{"formula": "NaMnSe2", "sg": "#227", "xc": "r²SCAN", "magnetization M [Bohr magnetons per atom]": 1.00}
{"formula": "MoMnC", "sg": "#33", "xc": "r²SCAN", "magnetization M [Bohr magnetons per atom]": 0.00}
{"formula": "CaPb2SnTe4", "sg": "#123", "xc": "r2SCAN+rVV10", "magnetization M [Bohr magnetons per atom]": 0.00}
{"formula": "Ni4SbAs3", "sg": "#63", "xc": "r²SCAN", "magnetization M [Bohr magnetons per atom]": 0.00}
{"formula": "Co2B2O3Se3", "sg": "#143", "xc": "r2SCAN+rVV10", "remark": "the magnetic order is undecided", "magnetization M [Bohr magnetons per atom]": 0.04}
{"formula": "TiRuO4", "sg": "#14", "xc": "r2SCAN+U", "magnetization M [Bohr magnetons per atom]": 0.00}
{"formula": "AgInS2", "sg": "Pnma", "xc": "r²SCAN", "magnetization M [Bohr magnetons per atom]": 0.00}
{"formula": "Ca6La4Y2O15", "sg": "C2/m", "xc": "r²SCAN", "magnetization M [Bohr magnetons per atom]": 0.00}
{"formula": "NbWCo2", "sg": "#147", "xc": "r²SCAN", "magnetization M [Bohr magnetons per atom]": 0.91}
{"formula": "Nb2VS4", "sg": "#51", "xc": "r²SCAN", "magnetization M [Bohr magnetons per atom]": 0.00}
{"formula": "Na5V3F14", "sg": "#128", "expt.": "Na5V3F14 (phase not stated): saturation moment per atom = 0.0882 μB (powder, extrapolated to 0 K)", "xc": "r2SCAN+U", "remark": "the magnetic order is undecided", "magnetization M [Bohr magnetons per atom]": 0.00}
{"formula": "ZnAl2Si2", "sg": "Cmcm", "xc": "r²SCAN", "magnetization M [Bohr magnetons per atom]": 0.00}
{"formula": "CeReCl7", "sg": "#131", "xc": "r2SCAN+U", "magnetization M [Bohr magnetons per atom]": 0.00}
{"formula": "TaNbPd", "sg": "#129", "xc": "r²SCAN", "magnetization M [Bohr magnetons per atom]": 0.00}
{"formula": "SrNb2O5", "sg": "#10", "xc": "r2SCAN+rVV10", "magnetization M [Bohr magnetons per atom]": 0.00}
{"formula": "Ge5Se4S", "sg": "#9", "xc": "r2SCAN+rVV10", "magnetization M [Bohr magnetons per atom]": 0.00}
{"formula": "Co2GeTe5", "sg": "P2/m", "xc": "r2SCAN+rVV10", "remark": "the magnetic order is undecided", "magnetization M [Bohr magnetons per atom]": 0.08}
{"formula": "LaIrSi", "sg": "#198", "xc": "r²SCAN", "magnetization M [Bohr magnetons per atom]": 0.00}
{"formula": "TaCN3", "sg": "Pnma", "xc": "r2SCAN+rVV10", "magnetization M [Bohr magnetons per atom]": 0.00}
{"formula": "Sr2Be2Si15", "sg": "R3", "xc": "r²SCAN", "magnetization M [Bohr magnetons per atom]": 0.00}
{"formula": "Hf2NbFe", "sg": "#156", "xc": "r²SCAN", "remark": "the magnetic order is undecided", "magnetization M [Bohr magnetons per atom]": 0.44}
{"formula": "Al3O5", "sg": "#12", "xc": "r²SCAN", "magnetization M [Bohr magnetons per atom]": 0.00}
{"formula": "TlGeSe3", "sg": "#41", "xc": "r²SCAN", "magnetization M [Bohr magnetons per atom]": 0.00}
{"formula": "NiMnN2", "sg": "#166", "xc": "r²SCAN", "remark": "the magnetic order is undecided", "magnetization M [Bohr magnetons per atom]": 0.27}